Computed values

crystal & case & theory & remark & mean energy of the lowest Ti d level in the conduction band (above the valence band edge) [eV] & bottom of the lowest Ti d level in the conduction band (above the valence band edge) [eV] & top of the lowest Ti d level in the conduction band (above the valence band edge) [eV] & filling of the lowest Ti d level in the conduction band [%] & share on Ti of the lowest Ti d level in the conduction band [%] \\
\hline
SnO2:Ti (P42/mnm, 2.08% of Sn sites, [Ti] = 5.7×10²⁰ cm⁻³) & periodic array of neutral dopants, at the undoped r2SCAN lattice, no spin-orbit coupling & TASK on r2SCAN geometries & not checked against measurements & 3.41 & 3.37 & 3.41 & 0.0 & 82 \\
Ti-doped In2O3 (Ia-3, 9.5×10²⁰ cm⁻³, 3.12% of In sites substituted) & periodic array of neutral dopants, site beside 6 O, at the undoped r2SCAN lattice, site symmetry 2, no spin-orbit coupling & HSE06 on r2SCAN geometries & not checked against measurements; another form is close in energy, and other methods may prefer it & 4.74 & 4.63 & 4.96 & 0.0 & 67 \\